DFT results

| Compound | System | Functional | Remark | Result |
|---|---|---|---|---|
| clean (110)-oriented NiAl surface | reaction [C4H9S]* + MoCl5 → Cl* + [C4H9S]MoCl4 at a full inhibitor layer of butanethiol (bound by BuSH → C4H9S* + ½ H2; 6.5 per nm²), at a gas pressure of 10 Pa, in a 0.92 nm² simulation cell | transition-state theory on rev-vdW-DF2//r2SCAN+rVV10 | not checked against measurements; an inhibitor lifts off the surface, over an unknown barrier; from a constrained structure, not a true saddle; includes a rearrangement of the surface; the adsorbed precursor is ionized, so this holds only at about one per cell; the separated products may be too high; the top is only an upper limit; the top may be a constrained point on the way into the layer; with estimated vibrations | log10 of the net rate per site in s⁻¹, ignoring competing reactions (250 °C) -14.1; log10 of the net rate per site in s⁻¹, ignoring competing reactions (400 °C) -11.1; log10 of the net rate per site in s⁻¹, ignoring competing reactions (550 °C) -9.1 |
| amorphous MoO3 with 4.1 OH per nm² (a model of molybdenum's native oxide) | reaction [C6H6N]* + Ru(EtCp)2 → EtCp* + [C6H6N]Ru(EtCp) (Ru(EtCp)2 = bis(ethylcyclopentadienyl)ruthenium) at a full inhibitor layer of aniline (bound by aniline + OH* → C6H6N* + H2O; 2.7 per nm²), 1.46 nm² cell, gas at 10 Pa | transition-state theory on optB88-vdW//r2SCAN+rVV10 | not checked against measurements; a structure isn't fully relaxed; from a constrained structure, not a true saddle; one patch of a glass that a learned potential made; the product can fall back, so it assumes a further step that takes 1 s; with estimated vibrations | log10 of the net rate per site in s⁻¹, ignoring competing reactions (150 °C) -21.5; log10 of the net rate per site in s⁻¹, ignoring competing reactions (250 °C) -19.9; log10 of the net rate per site in s⁻¹, ignoring competing reactions (350 °C) -17.5 |
| clean W(110) surface | W(CO)6 adsorbed on a full inhibitor layer of butanethiol (bound by BuSH → C4H9S* + ½ H2; 6.1 per nm²), less one molecule per cell,, at a gas pressure of 10 Pa, in a 1.48 nm² simulation cell | transition-state theory on rev-vdW-DF2//r2SCAN+rVV10 | not checked against measurements; the reference layer relaxed to a lower form; with estimated vibrations | log10 of the equilibrium fractional coverage by the intact molecule, ignoring reactions (250 °C) -9.1 |
| clean Ru(0001) surface | tetrakis(dimethylamido)hafnium adsorbed on a full inhibitor layer of butyl(dimethylamino)dimethylsilane (bound by SiMe2(nBu)(NMe2) → SiC8H20N* + ½ H2; 1.9 per nm²), less one molecule per cell,, surface cell area 1.57 nm² | optB88-vdW//r2SCAN+rVV10 | not checked against measurements; the inhibitors move aside, over an unknown barrier | molecular adsorption energy (negative if bound) -1.99 eV |
| wurtzite CoO(0001) with 5.7 bridging OH per nm² (a model of native cobalt oxide) | tetrakis(dimethylamido)hafnium adsorbed on a full inhibitor layer of butylphosphonic acid (bound by BuPO3H2 → PC4H10O3* + H*; 2.8 per nm²), surface cell area 1.40 nm² | optB88-vdW//r2SCAN+rVV10 | not checked against measurements; this method nearly closes the oxide's gap | molecular adsorption energy (negative if bound) -1.34 eV |
| amorphous SiO₂ with 4.1 OH/nm² | reaction O-H* + GaCl3 → O-GaCl2* + HCl at a full inhibitor layer of (dimethylamino)trimethylsilane (bound by SiMe3(NMe2) + H* → SiC3H9* + C2H7N; 2.8 per nm²), at a gas pressure of 10 Pa, in a 1.45 nm² simulation cell | transition-state theory on ωB97M-V//r2SCAN+rVV10 | not checked against measurements; includes a rearrangement of the surface; one patch of a glass that a learned potential made; the slab has a lower form; with estimated vibrations | Arrhenius activation energy of the reaction from the adsorbed state (250 °C) 0.74 eV; log10 of the rate constant of the reaction from the adsorbed state in s⁻¹ (250 °C) 5.9; log10 of the reverse rate constant in s⁻¹ (250 °C) 10.3; log10 of the reaction probability per collision (250 °C) -5.4 |
| clean C54-TiSi₂(001) surface | reaction C6H9* + H2 → hexyne + H* at a full inhibitor layer of 3-hexyne (bound by hexyne → C6H9* + H*; 2.6 per nm²), surface cell area 1.57 nm² | RPBE//r2SCAN+rVV10 | r2SCAN+rVV10 missed its lab check on layers' densities and losses; the slab has a lower form | activation barrier (from the adsorbed state) 0.53 eV; transition-state energy (relative to the separated reactants) 0.72 eV; largest barrier from a minimum on the path itself 0.63 eV |
| Si(100)-(2×1) with two H per dimer, one on each dimer atom | H2 adsorbed on a full inhibitor layer of butylphosphonic acid (bound by BuPO3H2 + H* → PC4H10O3* + H2; 5.1 per nm²), surface cell area 1.18 nm² | transition-state theory on r2SCAN+rVV10 | this method missed its lab check on layers' densities and losses | log10 of the prefactor of molecular desorption in s⁻¹ (250 °C) 12.0; log10 of the rate constant of molecular desorption in s⁻¹ (150 °C) 12.5; log10 of the rate constant of molecular desorption in s⁻¹ (250 °C) 12.4; log10 of the rate constant of molecular desorption in s⁻¹ (350 °C) 12.3; log10 of the rate constant of molecular desorption in s⁻¹ (450 °C) 12.3 |
| hydroxylated m-ZrO₂(-111), bridging OH coverage 4.5 nm⁻² | reaction Ru(tmm)(CO)3 → Ru(tmm)(CO)2* + CO (Ru(tmm)(CO)3 = tricarbonyl(trimethylenemethane)ruthenium) at a full inhibitor layer of ethanol (bound by EtOH + OH* → C2H5O* + H2O; 4.5 per nm²), at a gas pressure of 10 Pa, in a 1.33 nm² simulation cell | transition-state theory on ωB97M-V//r2SCAN+rVV10 | not checked against measurements; a higher saddle may lie on the way; from a constrained structure, not a true saddle; other bonds change too; the constraint may raise the top; with estimated vibrations | log10 of the net rate per site in s⁻¹, ignoring competing reactions (150 °C) -31.5; log10 of the net rate per site in s⁻¹, ignoring competing reactions (250 °C) -25.7; log10 of the net rate per site in s⁻¹, ignoring competing reactions (350 °C) -21.6 |
| clean Cu(111) surface | H2O adsorbed on a full inhibitor layer of thiophene (bound by thiophene → C4H3S* + ½ H2; 4.7 per nm²), at a gas pressure of 10 Pa, in a 1.48 nm² simulation cell | transition-state theory on rev-vdW-DF2//r2SCAN+rVV10 | r2SCAN+rVV10 missed its lab check on layers' densities and losses; includes a rearrangement of the surface; the reference surface relaxed to a lower form | log10 of the equilibrium fractional coverage by the intact molecule, ignoring reactions (250 °C) -9.0 |
| hydroxylated hexagonal La₂O₃(0001) (10.0 OH/nm²) | reaction O-H* + HfCl4 → O-HfCl3* + HCl at a full inhibitor layer of aniline (bound by aniline + OH* → C6H6N* + H2O; 3.3 per nm²), less one molecule per cell,, at a gas pressure of 10 Pa, in a 1.20 nm² simulation cell | transition-state theory on HSE06-D3(BJ)//r2SCAN+rVV10 | not checked against measurements; from a constrained structure, not a true saddle; the slab has a lower form; the surface has many forms, and lower ones may exist; the true top may be higher; with estimated vibrations | Arrhenius activation energy of the reaction from the adsorbed state (250 °C) 0.58 eV; log10 of the rate constant of the reaction from the adsorbed state in s⁻¹ (250 °C) 9.4; log10 of the reaction probability per collision (250 °C) 0.0 |
| bare cubic-phase TaN(100) with a distortion | reaction Ru(EtCp)(NC4H4) → Ru(EtCp)* + NC4H4* (Ru(EtCp)(NC4H4) = (ethylcyclopentadienyl)(pyrrolyl)ruthenium), at a gas pressure of 10 Pa, in a 1.54 nm² simulation cell | transition-state theory on optB88-vdW//r2SCAN+rVV10 | r2SCAN+rVV10 missed its lab check on sticking probabilities; a higher saddle may lie on the way; a structure isn't fully relaxed; its electronic state is in doubt; the ideal slab's distortion is peculiar to this cell | log10 of the reverse rate constant in s⁻¹ (250 °C) 5.8 |
| bare amorphous HfO₂ surface | reaction Hf(NMe2)4 → Hf(NMe2)3* + NMe2* (Hf(NMe2)4 = tetrakis(dimethylamido)hafnium) at a full inhibitor layer of butanethiol (bound by BuSH → C4H9S* + H*; 0.8 per nm²), surface cell area 1.19 nm² | r2SCAN+rVV10 | an unconfirmed saddle; one patch of a glass that a learned potential made | reacting Hf-O distance at the transition state (shorter of two) 2.09 Å; reacting Hf-O distance at the transition state (longer of two) 2.13 Å; reacting N-Hf distance at the transition state (shorter of two) 2.15 Å; reacting N-Hf distance at the transition state (longer of two) 4.17 Å |
| OH/H-terminated Si₀.₅Ge₀.₅(100) (Si-OH and Ge-H on every dimer, alternating from side to side along the row) | reaction Ge-H* + Ru(EtCp)2 → Ge-Ru(EtCp)* + EtCpH (Ru(EtCp)2 = bis(ethylcyclopentadienyl)ruthenium), surface cell area 1.22 nm² | optB88-vdW//r2SCAN+rVV10 | r2SCAN+rVV10 missed its lab check on barriers; a lower path may exist; crowded by its periodic images; one random arrangement of the alloy | activation barrier (from the adsorbed state) 1.87 eV; transition-state energy (relative to the separated reactants) 0.72 eV |
| clean Mo(110) surface | reaction [C4H11O3Si]H* + MoO2Cl2 → [C4H11O3Si]MoO2Cl* + HCl at a full inhibitor layer of butyltrihydroxysilane (bound by Si(nBu)(OH)3 → SiC4H11O3* + ½ H2; 5.2 per nm²), at a gas pressure of 10 Pa, in a 1.54 nm² simulation cell | transition-state theory on optB88-vdW//r2SCAN+rVV10 | not checked against measurements; from a constrained structure, not a true saddle; the adsorbed precursor is ionized, so this holds only at about one per cell; the reference layer relaxed to a lower form; the top may be a constrained point on the way into the layer; with estimated vibrations | log10 of the net rate per site in s⁻¹, ignoring competing reactions (250 °C) -6.7; log10 of the net rate per site in s⁻¹, ignoring competing reactions (400 °C) -5.4 |
| clean (100)-oriented TiN surface | reaction [C2H3O2]* + RuCpEt(CO)2 → [C2H3O2]Ru(C5H5)Et(CO)* + CO (RuCpEt(CO)2 = dicarbonyl(cyclopentadienyl)(ethyl)ruthenium) at a full inhibitor layer of acetic acid (bound by AcOH → C2H3O2* + ½ H2; 5.6 per nm²), less one molecule per cell,, at a gas pressure of 10 Pa, in a 1.78 nm² simulation cell | transition-state theory on r2SCAN+rVV10 | not checked against measurements; from a constrained structure, not a true saddle; the final products' energy is unknown; with estimated vibrations | log10 of the net rate per site in s⁻¹, ignoring competing reactions (150 °C) -30.2; log10 of the net rate per site in s⁻¹, ignoring competing reactions (250 °C) -24.7; log10 of the net rate per site in s⁻¹, ignoring competing reactions (350 °C) -21.0 |
| amorphous Si₃N₄ with 4.3 NH₂ and 4.3 NH per 100 Å² of surface | reaction N-H* + Hf(NMe2)4 → N-Hf(NMe2)3* + HNMe2 (Hf(NMe2)4 = tetrakis(dimethylamido)hafnium) at a full inhibitor layer of octylphosphonic acid (bound by OctPO3H2 + NH2* → PC8H18O3* + NH3; 4.3 per nm²), less one molecule per cell,, at a gas pressure of 10 Pa, in a 1.16 nm² simulation cell | transition-state theory on rev-vdW-DF2//r2SCAN+rVV10 | not checked against measurements; from a constrained structure, not a true saddle; its edge-sharing tetrahedra may be unusually reactive; one patch of a glass that a learned potential made; the reference layer relaxed to a lower form; the slab has a lower form; with estimated vibrations | log10 of the rate constant of the reaction from the adsorbed state in s⁻¹ (250 °C) -44.8 |
| hydroxylated wurtzite ZnO(0001), with 5.6 bridging OH per nm² | reaction [C4H9S]* + MoO2Cl2 → Cl* + [C4H9S]MoO2Cl at a full inhibitor layer of butanethiol (bound by BuSH + OH* → C4H9S* + H2O; 5.5 per nm²), less one molecule per cell,, 1.44 nm² cell | r2SCAN+rVV10 | not checked against measurements; from a constrained structure, not a true saddle; the polar slab has an unscreened field; the top may be a constrained point on the way into the layer | transition-state energy (relative to the separated reactants) 0.28 eV |
| OH-covered Cu₂O(100) (5.6 bridging OH per nm²), a model for native Cu oxide | reaction Ru(EtCp)2 → C14H17Ru* + H* (by C-H scission, and then H2O leaves to the gas; Ru(EtCp)2 = bis(ethylcyclopentadienyl)ruthenium) at a full inhibitor layer of 3-hexyne (bound by hexyne + H* → C6H11*; 2.8 per nm²), at a gas pressure of 10 Pa, in a 1.43 nm² simulation cell | transition-state theory on r2SCAN+rVV10 | not checked against measurements; from a constrained structure, not a true saddle; the highest top is that of the by-product's leaving; with estimated vibrations | log10 of the net rate per site in s⁻¹, ignoring competing reactions (150 °C) -21.0; log10 of the net rate per site in s⁻¹, ignoring competing reactions (250 °C) -17.0; log10 of the net rate per site in s⁻¹, ignoring competing reactions (350 °C) -14.3 |
| clean (010) surface of orthorhombic NiSi (Pnma, b < a and b < c) | reaction HfCp(NMe2)3 → Hf(C5H5)(NMe2)2* + NMe2* (with further changes of bonds; HfCp(NMe2)3 = (cyclopentadienyl)tris(dimethylamido)hafnium), surface cell area 1.13 nm² | RPBE//r2SCAN+rVV10 | not checked against measurements; other bonds change too; the slab has a lower form | reaction energy (from the separated reactants to the adsorbed products) 1.75 eV |